Calculated properties

compound, system, theory, quadrupole coupling eQVzz/h of ⁶⁹Ga [MHz], net spin on the atom (in its Voronoi cell) [electrons]
wurtzite gallium(III) nitride, "Ir(Ga), charge 0, spin 1, about Cs symmetry, nucleus: Ga with 4 N at 1.93 to 1.95 Å, 3.15 Å from the atom with the most spin, mean of 2 alike", PBEsol on HSE06 geometries, -5.57, 0.022